RPBE on r2SCAN geometries run on Ni2Al3 (space group P-3m1, trigonal), Ga diffusion by exchange with a vacancy, on Ni's site, paired with a vacancy of Ni, rich limits set by the pure elements or spontaneous vacancies, ignoring other compounds (remark: the same calculation in r2SCAN missed its lab check; the whole cell distorts, so it may depend on the cell's size; an upper bound; diffusion in real samples may be far faster) finished: diffusion activation energy at the equilibrium vacancy concentration under Ni-rich conditions = 4.29 eV, diffusion activation energy at the equilibrium vacancy concentration under Al-rich conditions = 2.81 eV
PBEsol on r2SCAN geometries run on Ru2Al3 (space group I4/mmm, tetragonal), vanadium diffusion by exchange with a vacancy, on Al's site, paired with a vacancy of Al, rich limits set by the pure elements or spontaneous vacancies, ignoring other compounds (remark: the same calculation in r2SCAN missed its lab check; diffusion in real samples may be far faster) finished: diffusion activation energy at the equilibrium vacancy concentration under Ru-rich conditions = 2.92 eV, diffusion activation energy at the equilibrium vacancy concentration under Al-rich conditions = 4.04 eV
r2SCAN run on RuSi (space group Pm-3m, cubic), Sc diffusion by exchange with a vacancy, on Ru's site, paired with a vacancy of Ru, rich limits set by the pure elements or spontaneous vacancies, ignoring other compounds (remark: this method missed its lab check; may not be converged with the cell's size; an upper bound; diffusion in real samples may be far faster) finished: diffusion activation energy at the equilibrium vacancy concentration under Ru-rich conditions = 4.06 eV, diffusion activation energy at the equilibrium vacancy concentration under Si-rich conditions = 3.79 eV
optB86b-vdW on r2SCAN geometries run on MoP (space group P-6m2), Be migration by the vacancy mechanism, on Mo's site, paired with a vacancy of Mo, rich limits set by the pure elements or spontaneous vacancies, ignoring other compounds (remark: the same calculation in r2SCAN missed its lab check; a structure wasn't relaxed in its final electronic state; an upper bound; diffusion in real samples may be far faster) finished: diffusion activation energy at the equilibrium vacancy concentration under Mo-rich conditions = 5.82 eV, diffusion activation energy at the equilibrium vacancy concentration under P-rich conditions = 4.45 eV
PBEsol on r2SCAN geometries run on ZrB2 (space group P6/mmm, hexagonal), Ag diffusion by exchange with a vacancy, on Zr's site, paired with a vacancy of Zr, rich limits set by the pure elements or spontaneous vacancies, ignoring other compounds (remark: the same calculation in r2SCAN missed its lab check; may not be converged with the cell's size; diffusion in real samples may be far faster) finished: diffusion activation energy at the equilibrium vacancy concentration under Zr-rich conditions = 10.47 eV, diffusion activation energy at the equilibrium vacancy concentration under B-rich conditions = 7.23 eV
PBEsol on r2SCAN geometries run on Cu (space group Fm-3m, cubic), Bi diffusion by exchange with a vacancy, on Cu's site, paired with a vacancy of Cu (remark: the same calculation in r2SCAN missed its lab check on differences between solutes) finished: intrinsic diffusion activation energy (equilibrium vacancies) = 1.53 eV, Ea for diffusion at constant cv = 0.28 eV
r2SCAN run on RuAl (space group Pm-3m, cubic), Sc diffusion by exchange with a vacancy, on Al's site, paired with a vacancy of Al, rich limits set by the pure elements or spontaneous vacancies, ignoring other compounds (remark: this method missed its lab check; a structure wasn't relaxed in its final electronic state; an upper bound; the vacancy wasn't relaxed in its final electronic state; diffusion in real samples may be far faster) finished: diffusion activation energy at the equilibrium vacancy concentration under Ru-rich conditions = 5.68 eV, diffusion activation energy at the equilibrium vacancy concentration under Al-rich conditions = 7.10 eV
r2SCAN run on Nb4N3 (space group I4/mmm, tetragonal), K diffusion by exchange with a vacancy, on Nb's site, paired with a vacancy of Nb, rich limits set by the pure elements or spontaneous vacancies, ignoring other compounds (remark: this method missed its lab check; diffusion in real samples may be far faster) finished: diffusion activation energy at the equilibrium vacancy concentration under Nb-rich conditions = 5.15 eV, diffusion activation energy at the equilibrium vacancy concentration under N-rich conditions = 3.52 eV
RPBE on r2SCAN geometries run on NbN (space group P-6m2), Rh migration by the vacancy mechanism, on N's site, paired with a vacancy of N, rich limits set by the pure elements or spontaneous vacancies, ignoring other compounds (remark: the same calculation in r2SCAN missed its lab check; an upper bound; diffusion in real samples may be far faster) finished: diffusion activation energy at the equilibrium vacancy concentration under Nb-rich conditions = 4.06 eV, diffusion activation energy at the equilibrium vacancy concentration under N-rich conditions = 5.97 eV
optB86b-vdW on r2SCAN geometries run on NiSi2 (space group Fm-3m, cubic), Ag diffusion by exchange with a vacancy, on Si's site, paired with a vacancy of Si, rich limits set by the pure elements or spontaneous vacancies, ignoring other compounds (remark: the same calculation in r2SCAN missed its lab check; an upper bound; diffusion in real samples may be far faster) finished: diffusion activation energy at the equilibrium vacancy concentration under Ni-rich conditions = 1.45 eV, diffusion activation energy at the equilibrium vacancy concentration under Si-rich conditions = 1.94 eV
RPBE on r2SCAN geometries run on NbAl3 (space group I4/mmm, tetragonal), Sc diffusion by exchange with a vacancy, on Al's site, paired with a vacancy of Al, rich limits set by the pure elements or spontaneous vacancies, ignoring other compounds (remark: the same calculation in r2SCAN missed its lab check; diffusion in real samples may be far faster) finished: diffusion activation energy at the equilibrium vacancy concentration under Nb-rich conditions = 2.63 eV, diffusion activation energy at the equilibrium vacancy concentration under Al-rich conditions = 3.19 eV
RPBE on r2SCAN geometries run on TaN (space group P-62m, hexagonal), In diffusion by exchange with a vacancy, on Ta's site, paired with a vacancy of Ta, rich limits set by the pure elements or spontaneous vacancies, ignoring other compounds (remark: the same calculation in r2SCAN missed its lab check; may not be converged with the cell's size; diffusion in real samples may be far faster) finished: diffusion activation energy at the equilibrium vacancy concentration under Ta-rich conditions = 6.60 eV, diffusion activation energy at the equilibrium vacancy concentration under N-rich conditions = 4.63 eV